the gas-phase reaction AlH2(acac) → AlH(acac) + H, acac: acetylacetonate / RPBE//PBE0-D3(BJ) (remark: not checked against measurements) / reaction enthalpy at 298 K: 327.1 kJ/mol
first transition state in the aqueous oxidation of the Si-H bond of Si(OSiH3)(SiH3)(OH)-H (a cluster model of silicon with oxygen) by H2O2, 3 further explicit waters, etchant at 1 mol/L, multistep oxidation; at this point: Si-O forms and H transfer / B3LYP-D4/C-PCM / Si-H distance (bond to the leaving group): 1.484 Å / magnitude of the imaginary frequency: 486 cm-1 / Si-O distance (forming bond): 1.964 Å / angle between the forming bond and the bond to the leaving group: 85 degrees